Computed values

TaRuAs (F-43m); r2SCAN; bulk modulus 207 GPa
C22H18CuN2O18Yb2 (P-1); r2SCAN+rVV10; bulk modulus 21 GPa
Sc2Fe3Al (No. 194); r2SCAN; bulk modulus 103 GPa
K4Mo2O6S2·3H2O (C2/c); r2SCAN; bulk modulus 23 GPa
Nb3As (No. 86); r2SCAN; bulk modulus 192 GPa
LaNi2Ge (R-3m); r2SCAN; bulk modulus 102 GPa
thallous chromate (No. 62); r2SCAN; bulk modulus 26 GPa
MnFe2B4 (No. 71); r2SCAN; bulk modulus 233 GPa
potassium copper phosphate (No. 64); r2SCAN; bulk modulus 46 GPa
YCu2Al (No. 194); r2SCAN; bulk modulus 90 GPa
CaLa2MgCo (No. 123); r2SCAN; bulk modulus 38 GPa
Mg5CuIn4 (No. 123); r2SCAN; bulk modulus 51 GPa
Y3Ni2Ge2 (No. 71); r2SCAN; bulk modulus 92 GPa
Ti3W (No. 225); r2SCAN; bulk modulus 153 GPa
FeIrAl2 (No. 225); r2SCAN; bulk modulus 186 GPa
MnCr2Se6 (C2/m); r2SCAN+rVV10; bulk modulus 46 GPa